- orthorhombic manganese cobalt hydride MnCo2H3 in #71: r²SCAN largest atomic moment 2.97 μB, magnetisation 0.00 T, size of the spin polarisation at Fermi level 0.0 %, lead of parallel spins over the best other order -5 meV per magnetic atom
- rhombohedral silver bismuth chloride AgBiCl6 in #148: HSE calculated least direct gap 0.07 eV
- C15 LuRh2: r²SCAN bulk modulus 179 GPa
- Li4BrCl3 in Pm-3m: r²SCAN bulk modulus 33 GPa
- orthorhombic intermetallic Cs2NaYBi2 in #72: r2SCAN+rVV10 volume 43 Å³ per atom
- Li3Co5O10 in C2/m: r²SCAN formation energy -1.5 eV per atom
- RbTlGeTe4 in I-4: r2SCAN+rVV10 volume 39 Å³ per atom
- tetragonal PbTeO3: r²SCAN formation energy -1.2 eV per atom